First-principles data

| Crystal | Space group | Case | Method | Result |
|---|---|---|---|---|
| RbTlIn2ICl3 | Pm | - | DFT-PBEsol | mean I–neighbor distance (6 nearest neighbors) 3.425 angstrom; mean Cl–neighbor distance (6 nearest neighbors) 3.250 angstrom |
| InGa4N5 | Imm2 | neutral H interstitial, 30-atom cell, from the pure elements | DFT-PBEsol | E_form 2.05 eV |
| S3 Se1 W2 | P2₁/m, #11 | nanosheet, 2-layer-thick film | r²SCAN+D3(BJ) | average nearest-neighbor distance 2.424 angstrom; separation of the outermost nuclei along the surface normal 9.615 angstrom; mean interlayer d-spacing 6.240 angstrom |
| N7 Nb1 Ti4 Zr2 | R-3m, #166 | O_N (site 2 of 4), 14.3% O doping | DFT (r2SCAN) | DOS near EF (about ±0.4 eV) 0.427 states/eV per atom |